| crystal | symmetry | system | method | remark | result |
|---|---|---|---|---|---|
| Pt3Cu | Pmmm | (110) surface, 4.5 Å film | PBE | - | DOS within ~0.2 eV of EF 1.523 states/eV per atom |
| CGe2Si3 | P3m1, trigonal | - | PBE | - | DOS within ~0.2 eV of EF 0.133 states/eV per atom |
| ScSi4Zr3 | Imm2, orthorhombic | - | LDA | - | DOS within ~0.2 eV of EF 0.452 states/eV per atom |
| AlCo(11-20) slab | P-6m2, hexagonal | 8.1 Å slab | PBEsol | - | DOS within ~0.2 eV of EF 0.834 states/eV per atom; largest local spin magnetic moment μ_spin 1.047 Bohr magnetons |
| InAlAsSb | R3m | (11-20) surface, 7.9 Å film | PBE | - | DOS within ~0.2 eV of EF 0.268 states/eV per atom |
| zinc-blende GeSn | - | - | LDA | doubtful | DOS within ~0.2 eV of EF 0.076 states/eV per atom |
| NiSi2Ti(100) slab | Pmn2_1, orthorhombic | 3.8 Å slab | r²SCAN | - | DOS within ~0.2 eV of EF 0.547 states/eV per atom |
| GeIrPtSi | P2_1/m, monoclinic | - | PBEsol | - | DOS within ~0.2 eV of EF 0.153 states/eV per atom |
| CRu2Si(100) slab | P2_1, monoclinic | 13.2 Å slab | PBEsol | - | DOS within ~0.2 eV of EF 0.470 states/eV per atom |
| O2Os(001) slab | P4_2/mnm, tetragonal | 8.0 Å slab | PW91 | - | DOS within ~0.2 eV of EF 0.464 states/eV per atom |
| WC-type NW(11-20) slab | - | 7.1 Å slab | LDA | - | DOS within ~0.2 eV of EF 0.618 states/eV per atom |
| RhPbBi | Ima2 | (010) surface, 6.7 Å film | revPBE | - | DOS within ~0.2 eV of EF 0.416 states/eV per atom |